Calculated properties

Within HSE12s, a nanosheet of As1 Se2 (C2/m) (3-layer-thick film) is found to have an ionisation energy of 5.41 eV. Within r2SCAN+D3(BJ), a nanosheet of Ga3 In5 Se6 Te2 (Cm) (1 ML) (remark: doubtful) is found to have an ionisation energy of 5.97 eV.